First-principles data

1. NH3-mediated Si–N bond cleavage in the Si(NH2)2F-NHSiH3 cluster model of SiN_x in water, 3 further explicit waters, etchant at 1 mol/L, associative path: ωB97M-V/SMD//B3LYP-D4 (remark: this method missed its lab check) ΔE_el(TS4, H transfer) vs. separated reactants -13.5 kJ/mol, electronic energy ΔE of the fourth reaction intermediate (adduct) referenced to infinitely separated reactants -25.3 kJ/mol, electronic energy of the fifth transition state relative to the separated reactants (H transfer) -13.0 kJ/mol, relative electronic energy of adduct IM5 (separated reactants as zero) -27.9 kJ/mol, electronic energy of the sixth transition state relative to the separated reactants (Si-N breaks) -15.5 kJ/mol, ΔE_el(separated reactants → product complex) -74.8 kJ/mol
2. gas-phase DI channel e⁻ + WBr2 → 2e⁻ + WBr⁺ + Br: ωB97M-V//ωB97X-D3(BJ) (remark: not checked against measurements) thermochemical threshold at 0 K 11.65 eV
3. gaseous RhMeF2, name: difluoro(methyl)rhodium: B2GP-PLYP-D3(BJ)//ωB97X-D3(BJ) (remark: the singlet is spin-contaminated, so the true gap is probably about twice this) singlet energy relative to the triplet (without ZPE) 0.37 eV
4. the reaction Ni(PF3)4(g) + 1/2 [AlCl3]2(g) + 3/2 H2(g) → NiAl(s) + 4 PF3(g) + 3 HCl(g): ωB97M(2) with measured sublimation enthalpies and rev-vdW-DF2's formation energy of the solid (remark: the same calculation in ωB97M-V missed its lab check) ΔH_298K for the reaction 6.20 eV